First-principles data

Formula  Case  Method  Remark  Result
Mo (110), bare  inhibitor layer of pinacolborane (bound by HBpin → BC6H12O2* + ½ H2), surface cell area 1.54 nm²  rev-vdW-DF2//r2SCAN+rVV10  r2SCAN+rVV10 missed its lab check on layers' densities and losses  saturation coverage (until sites run out or further molecules gain over 1.5 eV less than the first) 2.6 molecules per nm²
bare TaN(100), cubic phase, distorted  inhibitor layer of acetic acid (bound by AcOH → C2H3O2* + ½ H2), surface cell area 1.54 nm²  r2SCAN+rVV10  this method missed its lab check on layers' densities and losses; its electronic state is in doubt; r2SCAN+rVV10's magnetism here may be an artefact  saturation coverage (until sites run out or further molecules gain over 1.3 eV less than the first) 5.2 molecules per nm²
bare TiN(100)  inhibitor layer of benzoic acid (bound by PhCOOH → C7H5O2* + ½ H2), 1.78 nm² cell  r2SCAN+rVV10  this method missed its lab check on layers' densities and losses; its electronic state is in doubt  saturation coverage (until sites run out or further molecules gain over 1.8 eV less than the first) 5.6 molecules per nm²
a-HfO2 slab with 6.7 surface OH per nm²  inhibitor layer of CF3C2H4SH (bound by CF3C2H4SH + OH* → C3H4SF3* + H2O), surface cell area 1.19 nm²  rev-vdW-DF2//r2SCAN+rVV10  r2SCAN+rVV10 missed its lab check on layers' densities and losses; one patch of a glass that a learned potential made  saturation coverage (until sites run out or further molecules gain over 0.5 eV less than the first) 3.3 molecules per nm²